We ran r2SCAN on a neutral vacancy on the Mg sublattice (V_Mg) in MgRuAs [P4/nmm] (relative to the pure elements, supercell of 24 atoms) and found that its E_form is 0.69 eV.

When a neutral Sn-on-Se antisite defect (Sn_Se) (next to 2 Mn, 1 Sn and 1 Zn) in MnZnSnSe4 [Imma] (relative to the pure elements, supercell of 28 atoms) is calculated with PBEsol, the E_form is 1.27 eV.

We ran r2SCAN on a neutral vacancy on the Co sublattice (V_Co) in MnCoPtZn [F-43m] (relative to the pure elements, supercell of 32 atoms) and found that its E_form is 0.36 eV.

When a neutral Mg-on-In antisite defect (Mg_In) in Mg3ZnIn2 [P4/mmm] (relative to the pure elements, supercell of 24 atoms) is calculated with r2SCAN+D3(BJ) (remark: doubtful: it includes the strain energy of another functional's geometry), the E_form is 0.12 eV.

We ran HSE06 on a neutral Sr-on-Pt antisite defect (Sr_Pt) (5-fold site) in Sr2RuPt3Ge4 [P-4m2] (relative to the pure elements, supercell of 30 atoms) (remark: doubtful: it includes the strain energy of another functional's geometry) and found that its E_form is 3.78 eV.

When a neutral Y self-interstitial (Y_i) in CaYZn4 [Immm] (relative to the pure elements, supercell of 24 atoms) is calculated with r2SCAN, the E_form is 2.18 eV.

When a neutral Co-on-Ge antisite defect (Co_Ge) (9-fold site) in La2CoGe2 [C2/m] (relative to the pure elements, supercell of 30 atoms) is calculated with r2SCAN, the E_form is 1.73 eV.

We ran r2SCAN on a neutral O vacancy in YAlCO [P63mc] (32-atom cell, from the pure elements) and found that its E_form is 6.55 eV.

When a neutral Ti-on-Nb antisite defect (Ti_Nb) in Ti4NbN4 [I4/m] (relative to the pure elements, supercell of 36 atoms) is calculated with PBEsol, the E_form is -0.82 eV.

When a neutral Hg self-interstitial (Hg_i) in β-mercury [I4/mmm] (relative to the pure elements, supercell of 32 atoms) is calculated with PET-MAD-S 1.6 (machine-learned potential), the E_form is 0.35 eV.

We ran HSE06 on a neutral Ag interstitial in KAgHfF6 [P312] (27-atom cell, from the pure elements) (remark: doubtful: it includes the strain energy of another functional's geometry) and found that its E_form is 2.29 eV.

We ran MACE-MPA-0 (machine-learned potential) on a neutral Al vacancy in Hf4GaAlN2 [P-6m2] (32-atom cell, from the pure elements) and found that its E_form is 2.26 eV.

When a neutral Ge-on-P antisite defect (Ge_P) (site 2 of 3) in CuGe2P3 [Cc] (relative to the pure elements, supercell of 36 atoms) is calculated with LDA (remark: doubtful: it includes the strain energy of another functional's geometry), the E_form is 0.46 eV.

When a neutral vacancy on the Ba sublattice (V_Ba) in BaGd2O4 [Fd-3m] (relative to the pure elements, supercell of 28 atoms) is calculated with r2SCAN, the E_form is 8.79 eV.

We ran HSE06 on a neutral N vacancy (6-fold site) in Hf3Zr3TiN8 [R-3m] (60-atom cell, from the pure elements) (remark: doubtful: it includes the strain energy of another functional's geometry) and found that its E_form is 4.08 eV.

When a neutral vacancy on the Co sublattice (V_Co) in Be4CoAl [F-43m] (relative to the pure elements, supercell of 48 atoms) is calculated with r2SCAN, the E_form is 4.10 eV.